Simulation summary

ωB97X-D3(BJ) run on product complex of the gas-phase protolysis Hf(N(CH3)2)3Cp + CH3OH → Hf(N(CH3)2)2(CH3O)Cp + HN(CH3)2, singlet spin state finished: Hf-N bond length (bond that breaks during the reaction) = 2.58 angstrom, hafnium-nitrogen bond order from Mayer analysis for the bond that the reaction breaks = 0.23, H-O bond length (bond that breaks during the reaction) = 2.38 angstrom, hydrogen-oxygen bond order from Mayer analysis for the bond that the reaction breaks = 0.00, hafnium–oxygen distance for the bond that the reaction forms = 2.00 angstrom, Mayer bond order for the hafnium–oxygen bond established in the course of the reaction = 0.94